Simulation summary

With PBEsol on rescaled r2SCAN geometries, we obtain for C bound to the N vacancy in tetragonal Ta4N5 [I4/m] (energetically most favorable N site, C adjacent to 5 Ta) (remark: not checked against measurements) an Eb of interstitial C to the vacancy (no ZPE, Eb > 0 for attraction) of 4.58 eV and a vacancy trap binding energy for the carbon interstitial (attraction positive, r2SCAN ZPVE included) of 4.60 eV.
With r2SCAN, we obtain for C bound to the Nb vacancy in trigonal diniobium nitride [P-31m] (C with 5 Nb and 2 N neighbors) (remark: not checked against measurements; the lowest interstitial has a host atom off its site, which may take a high barrier to reach; in the undisturbed crystal it would dissolve less, bind to vacancies more strongly and perhaps move faster; a site further from the vacancy may bind it more) an Eb of interstitial C to the vacancy (no ZPE, Eb > 0 for attraction) of -0.08 eV and a binding energy Eb between the vacancy and the C interstitial (zero-point vibrations included, positive if binding is favourable) of -0.07 eV.
Calculations on C bound to the Ti vacancy in hexagonal Ti2AlN [P63/mmc] (C with 3 Al and 3 Ti neighbors) with PBEsol on rescaled r2SCAN geometries (remark: not checked against measurements; the lowest interstitial has a host atom off its site, which may take a high barrier to reach; in the undisturbed crystal it would dissolve less, bind to vacancies more strongly and perhaps move faster; a site further from the vacancy may bind it more) yield an Eb of interstitial C to the vacancy (no ZPE, Eb > 0 for attraction) of -0.48 eV and a vacancy trap binding energy for the carbon interstitial (attraction positive, r2SCAN ZPVE included) of -0.47 eV.
Calculations on C bound to a monovacancy in hexagonal hafnium [P63/mmc] (C adjacent to 6 Hf) with PBEsol on rescaled r2SCAN geometries (remark: not checked against measurements; a site further from the vacancy may bind it more) yield an Eb of interstitial C to the vacancy (no ZPE, Eb > 0 for attraction) of -0.05 eV and a vacancy trap binding energy for the carbon interstitial (attraction positive, r2SCAN ZPVE included) of -0.05 eV.
With r2SCAN, we obtain for C bound to the Si vacancy in hexagonal vanadium disilicide [P6222] (C with 5 Si and 5 V neighbors) (remark: not checked against measurements) an Eb of interstitial C to the vacancy (no ZPE, Eb > 0 for attraction) of 1.74 eV and a binding energy Eb between the vacancy and the C interstitial (zero-point vibrations included, positive if binding is favourable) of 1.80 eV.